Calculated properties

## LaMgRu2Ge2 (P4mm)
r2SCAN results
imaginary part of the dielectric constant due to interband transitions at 3 eV: 11
imaginary part of the dielectric constant due to interband transitions at 5 eV: 11

## Y₃Pd₃Ag₂ (P6₃/mcm)
r2SCAN results
imaginary part of the dielectric constant due to interband transitions at 3 eV: 8.9
imaginary part of the dielectric constant due to interband transitions at 5 eV: 5.0

## Y₂Pt₄InSi₃ (P4̄m2)
r2SCAN results
imaginary part of the dielectric constant due to interband transitions at 3 eV: 8.6
imaginary part of the dielectric constant due to interband transitions at 5 eV: 8.6

## MgTaB₄ (P6/mmm)
r2SCAN results
imaginary part of the dielectric constant due to interband transitions at 0.5 eV: 0.28
imaginary part of the dielectric constant due to interband transitions at 0.75 eV: 2.1
imaginary part of the dielectric constant due to interband transitions at 1 eV: 4.8
imaginary part of the dielectric constant due to interband transitions at 1.25 eV: 9.5
imaginary part of the dielectric constant due to interband transitions at 1.5 eV: 15
imaginary part of the dielectric constant due to interband transitions at 2 eV: 19

## Ta4NbIn (C2/m)
r2SCAN results
imaginary part of the dielectric constant due to interband transitions at 3 eV: 17
imaginary part of the dielectric constant due to interband transitions at 5 eV: 14

## Ti₄TaRh₅ (P4/mmm)
r2SCAN results
imaginary part of the dielectric constant due to interband transitions at 0.5 eV: 93
imaginary part of the dielectric constant due to interband transitions at 0.75 eV: 47
imaginary part of the dielectric constant due to interband transitions at 1 eV: 38
imaginary part of the dielectric constant due to interband transitions at 1.25 eV: 32
imaginary part of the dielectric constant due to interband transitions at 1.5 eV: 31
imaginary part of the dielectric constant due to interband transitions at 2 eV: 22

## MgAg9Zn2 (P4/mmm)
r2SCAN results
imaginary part of the dielectric constant due to interband transitions at 3 eV: 4.6
imaginary part of the dielectric constant due to interband transitions at 5 eV: 3.4

## HfTaCr₄ (F4̄3m)
r2SCAN results
imaginary part of the dielectric constant due to interband transitions at 3 eV: 20
imaginary part of the dielectric constant due to interband transitions at 5 eV: 7.8

## MgNi3P2 (C2/m)
r2SCAN results
imaginary part of the dielectric constant due to interband transitions at 3 eV: 11
imaginary part of the dielectric constant due to interband transitions at 5 eV: 7.6

## Sr₂MgNi₃Ge₄ (P4̄m2)
r2SCAN results
imaginary part of the dielectric constant due to interband transitions at 0.5 eV: 67
imaginary part of the dielectric constant due to interband transitions at 0.75 eV: 37
imaginary part of the dielectric constant due to interband transitions at 1 eV: 26
imaginary part of the dielectric constant due to interband transitions at 1.25 eV: 21
imaginary part of the dielectric constant due to interband transitions at 1.5 eV: 15
imaginary part of the dielectric constant due to interband transitions at 2 eV: 9.7

## Sc₃C₂Sb (P6₃/mmc)
r2SCAN results
imaginary part of the dielectric constant due to interband transitions at 0.5 eV: 13
imaginary part of the dielectric constant due to interband transitions at 0.75 eV: 13
imaginary part of the dielectric constant due to interband transitions at 1 eV: 14
imaginary part of the dielectric constant due to interband transitions at 1.25 eV: 9.9
imaginary part of the dielectric constant due to interband transitions at 1.5 eV: 8.2
imaginary part of the dielectric constant due to interband transitions at 2 eV: 14

## Nb₂Ni₃Cu (P6₃/mmc)
r2SCAN results
imaginary part of the dielectric constant due to interband transitions at 0.5 eV: 113
imaginary part of the dielectric constant due to interband transitions at 0.75 eV: 79
imaginary part of the dielectric constant due to interband transitions at 1 eV: 64
imaginary part of the dielectric constant due to interband transitions at 1.25 eV: 55
imaginary part of the dielectric constant due to interband transitions at 1.5 eV: 44
imaginary part of the dielectric constant due to interband transitions at 2 eV: 28